{"formula": "amorphous SiO2 with 4.1 OH per nm²", "case": "reaction O-[C3H9Si]* + Mo(NtBu)2(NMe2)2 → O-Mo(NtBu)2(NMe2)* + [C3H9Si]NMe2 (Mo(NtBu)2(NMe2)2 = bis(tert-butylimido)bis(dimethylamido)molybdenum) at a full inhibitor layer of (dimethylamino)trimethylsilane (bound by SiMe3(NMe2) + H* → SiC3H9* + C2H7N; 2.8 per nm²), less one molecule per cell,, 1.45 nm² cell, gas at 10 Pa", "xc": "transition-state theory on rev-vdW-DF2//r2SCAN+rVV10", "remark": "not checked against measurements; an unconfirmed saddle; one patch of a glass that a learned potential made; the slab has a lower form; with estimated vibrations", "log10 of net reaction events per site per second at 150 °C, disregarding competing reactions": -25.4, "log10 of net reaction events per site per second at 250 °C, disregarding competing reactions": -21.4, "log10 of net reaction events per site per second at 350 °C, disregarding competing reactions": -18.7}
{"formula": "amorphous Si3N4 film surface with NH2 and NH site densities of 4.3 and 4.3 nm⁻², respectively", "case": "reaction N-H* + Ru(cymene)(chd) → N-Ru(cymene)(chd·H)* (Ru(cymene)(chd) = (1,3-cyclohexadiene)(p-cymene)ruthenium), 1.16 nm² supercell, gas pressure 10 Pa", "xc": "transition-state theory on r2SCAN+rVV10", "remark": "this method missed its lab check on sticking probabilities; a lower path may exist; crowded by its periodic images; its edge-sharing tetrahedra may be unusually reactive; one patch of a glass that a learned potential made; the product can fall back, so it assumes a further step that takes 1 s; the slab has a lower form", "log10 of net reaction events per site per second at 150 °C, disregarding competing reactions": -13.4, "log10 of net reaction events per site per second at 250 °C, disregarding competing reactions": -13.7, "log10 of net reaction events per site per second at 350 °C, disregarding competing reactions": -13.9, "log10 of net reaction events per site per second at 450 °C, disregarding competing reactions": -14.0}